Bi12NbO20 (space group I23, No. 197) was studied in r2SCAN meta-GGA, where its Bi 6s partial density of states at the Fermi level per eV per Bi atom equals 0.018, its Bi 6p partial density of states at the Fermi level per eV per Bi atom equals 0.28, its Nb 4d partial density of states at the Fermi level per eV per Nb atom equals 0.050 and its O 2p partial density of states at the Fermi level per eV per O atom equals 0.036. Within r2SCAN meta-GGA, RhIr2Ga3 (space group P4/mmm) is found to have a Rh 4d partial density of states at the Fermi level per eV per Rh atom of 0.56, an Ir 5d partial density of states at the Fermi level per eV per Ir atom of 0.25, a Ga 4s partial density of states at the Fermi level per eV per Ga atom of 0.060 and a Ga 4p partial density of states at the Fermi level per eV per Ga atom of 0.097. Cr3PdB3 (space group Cmcm, No. 63) was studied in r2SCAN meta-GGA, where its Cr 3d partial density of states at the Fermi level per eV per Cr atom equals 0.58, its Pd 4d partial density of states at the Fermi level per eV per Pd atom equals 0.12 and its B 2p partial density of states at the Fermi level per eV per B atom equals 0.14. gamma-Ni2Zn11 was studied in r2SCAN meta-GGA, where its Ni 3d partial density of states at the Fermi level per eV per Ni atom equals 0.14 and its Zn 3d partial density of states at the Fermi level per eV per Zn atom equals 0.003. Sr2Ir2O7 (space group Imma, No. 74) was studied in r2SCAN meta-GGA, where its Sr 4d partial density of states at the Fermi level per eV per Sr atom equals 0.034, its Ir 5d partial density of states at the Fermi level per eV per Ir atom equals 1.14 and its O 2p partial density of states at the Fermi level per eV per O atom equals 0.27. YPt6Zn (space group P4/mmm) was studied in r2SCAN meta-GGA, where its Y 4d partial density of states at the Fermi level per eV per Y atom equals 0.20, its Pt 5d partial density of states at the Fermi level per eV per Pt atom equals 0.90 and its Zn 3d partial density of states at the Fermi level per eV per Zn atom equals 0.009. Within r2SCAN meta-GGA, TaNbIrPd (space group Pmmm) is found to have a Ta 5d partial density of states at the Fermi level per eV per Ta atom of 0.83, a Nb 4d partial density of states at the Fermi level per eV per Nb atom of 1.04, an Ir 5d partial density of states at the Fermi level per eV per Ir atom of 0.36 and a Pd 4d partial density of states at the Fermi level per eV per Pd atom of 0.24. CaRh3P2 (space group C2/m) was studied in r2SCAN meta-GGA, where its Ca 3d partial density of states at the Fermi level per eV per Ca atom equals 0.16, its Rh 4d partial density of states at the Fermi level per eV per Rh atom equals 0.41 and its P 3p partial density of states at the Fermi level per eV per P atom equals 0.23.